Calculated properties

At the r²SCAN+U level, orthorhombic Li₅NiO₄ (space group Pmmn, orthorhombic) shows a bulk modulus of 84 GPa.
According to r2SCAN meta-GGA, CrB-type vanadium monoboride has a shear modulus G of 247 GPa and an elastic modulus of 577 GPa.
At the HSE06 hybrid DFT level, orthorhombic WSi₂B₂ (space group Aea2, orthorhombic) shows a calculated smallest valence-to-conduction band separation at the same k-point of 1.71 eV and a calculated band gap with SOC of 1.34 eV.
According to r2SCAN meta-GGA, monoclinic In₂RuO₅ (space group C2/c, monoclinic) has a ΔE_f of -1.5 eV/atom.
At the r2SCAN meta-GGA level, monoclinic Cs₄(CN)I₃ (space group Cm, monoclinic) shows a volume per atom of 41 Å³/atom.
At the HSE06 hybrid DFT level, cubic BaLaGaReO₆ (space group P4̄3m, cubic) shows a calculated VBM–CBM gap of 2.2 eV.
According to r2SCAN meta-GGA, LaYO3 (space group Ibca) has a bulk modulus of 130 GPa.
According to r2SCAN meta-GGA, hexagonal Cu₃IrO₅ (space group P6₃/mmc, hexagonal) has a ΔE_f of -0.5 eV/atom.
According to r²SCAN+rVV10, La2NiSnS6 (space group P21/c) has a magnetic energy difference ΔE = E_other − E_FM (lowest-energy other order) of -15 meV per magnetic atom.
According to r²SCAN+U, rhombohedral Sc₃VO₆ (space group R3̄, rhombohedral) has a ρ of 4.07 g/cm^3 and a decomposition energy ΔE_d (compound minus competing phases) of 3 meV per atom.
At the r²SCAN+rVV10 level, Y2RuO5(O2) (space group P-1) shows a calculated VBM–CBM gap of 0.7 eV.
At the r²SCAN+U level, monoclinic SrFe₄O₇ (space group C2/c, monoclinic) shows a site magnetic moment (max.) of 3.69 μ_B, a μ_0M_s of 0.00 T and a magnetic energy difference ΔE = E_other − E_FM (lowest-energy other order) of -279 meV per magnetic atom.
According to r2SCAN meta-GGA, orthorhombic Al₂ZrO₅ (space group Pbam, orthorhombic) has a volume per atom of 13 Å³/atom.
According to r2SCAN meta-GGA, monoclinic IrSiO₄ (space group P2₁, monoclinic) has a magnetic moment per atom of 0.0 Bohr magnetons per atom.
At the r2SCAN meta-GGA level, the (021) orthorhombic Li₃Pt₆Al surface (space group Cmmm, orthorhombic) shows a surface energy σ of 1.4 J/m^2.
According to r²SCAN+U, monoclinic BiWO₄ (space group P2₁/c, monoclinic) has a volume per atom of 14 Å³/atom.
At the r2SCAN meta-GGA level, orthorhombic TbTiVN₄ (space group Pnma, orthorhombic) (remark: 4f levels left out) shows a calculated VBM–CBM gap of 1.1 eV.
According to r²SCAN+rVV10, triclinic KP₃I₄ (space group P1̄, triclinic) has a ρ of 3.72 g/cm^3, a decomposition energy ΔE_d (compound minus competing phases) of 48 meV per atom and a cohesive energy per atom of 2.58 eV/atom.
According to r²SCAN+U, monoclinic LiCuMgCrO₄ (space group P2/m, monoclinic) has an E(lowest collinear) − E(spin spiral) of 1.4 meV per magnetic atom, a spin-spiral rotation angle per unit length of 263 ° per nm, a spin-spiral period length 2π/q of 14 Å and a departure from collinearity between the closest mutually rotated neighbouring moments in the spiral of 76 °.
According to r²SCAN+U+rVV10, monoclinic NiZrF₇ (space group Cc, monoclinic) has a ρ of 4.26 g/cm^3 and a decomposition energy ΔE_d (compound minus competing phases) of 164 meV per atom.
According to r2SCAN meta-GGA, monoclinic Sc₂Br₃ (space group C2/m, monoclinic) has a bulk modulus of 12 GPa.
According to r²SCAN+rVV10, tetragonal GeSe₄ (space group P4̄, tetragonal) has a calculated smallest valence-to-conduction band separation at the same k-point of 0.60 eV.
At the r²SCAN+rVV10 level, trigonal CuS (copper monosulfide) (space group P3̄m1, trigonal) shows a ΔE_f of -0.2 eV/atom. Measurements on CuS (P63/mmc) find a formation enthalpy of -53.1 kJ/mol (298 K).
According to r2SCAN meta-GGA, the (213̄0) hexagonal MnIrGa surface (space group P6₃/mmc, hexagonal) has a WF of 4.3 eV.